Computed values

- orthorhombic Li2(OH)I (space group #62), Li interstitial (Li_i), optimal growth conditions for forming the defect: r2SCAN with HSE06 band edges (remark: further charges may be stable) formation energy with Fermi level at valence band top (charge +1) -1.88 eV, formation energy with Fermi level at valence band top (charge -1) 8.68 eV
- tetragonal CuCr2O4 (space group #141), (110) facet, Cu-terminated, with 2 O beneath, from the bulk band edges: DFT (r2SCAN) ionization potential 4.71 eV
- tetragonal KNaLaNbO5 (space group #129), Na-site vacancy (VNa): hybrid DFT (HSE06) transition level above valence band (+3/+2) 0.82 eV, transition level below conduction band (+3/+2) 4.24 eV
- cubic RbPaS3 (space group #221), Rb-site vacancy (VRb), optimal growth conditions for forming the defect: r2SCAN+rVV10 with HSE06 band edges (remark: further charges may be stable) formation energy with Fermi level in mid gap 0.92 eV
- monoclinic Mn2TaSe6 (space group #12), (20-1) facet, terminated by 2 Se, with Se beneath: r2SCAN+rVV10 work function 5.19 eV
- orthorhombic LiVO(PO4) (space group #62), (100) facet, O-terminated, with O, 2 Li and O beneath, from the bulk band edges: hybrid DFT (HSE06) ionization potential 7.49 eV
- monoclinic Cd3O2S (space group #9), S-site vacancy (VS), optimal growth conditions for forming the defect: r2SCAN with HSE06 band edges (remark: further charges may be stable) formation energy with Fermi level at valence band top (charge +2) -1.88 eV, formation energy with Fermi level at valence band top (charge +1) -0.79 eV, formation energy with Fermi level at valence band top (charge 0) 0.34 eV
- SmRh3C (space group Pm-3m), (100) surface, ending in Rh2C over SmRh: DFT (r2SCAN) work function 5.27 eV
- monoclinic Bi10O12(SeO4)3 (space group #5), Sn atom occupying a Bi lattice site (SnBi), 4c site at fractional coordinates (0.24, 0.5, 0.82), chemical potentials from the compound's predicted decomposition products: r2SCAN with HSE06 band edges formation energy with Fermi level in mid gap 1.54 eV
- CaCoP2O7 (space group P-1), (001) surface, ending in O over O and CaP, from the bulk band edges: hybrid DFT (HSE06) ionization potential 8.46 eV
- U2O2Te (space group I4/mmm), (001) surface, ending in half a plane of Te over U: DFT (r2SCAN) surface energy 0.68 J/m²
- triclinic Ge8Se7S (space group #2), Ge-site vacancy (VGe), 2i site, fractional coordinates 0.33, 0.73, 0.63, growth regime where this defect forms most readily: r2SCAN+rVV10 with HSE06 band edges formation energy with Fermi level in mid gap 0.37 eV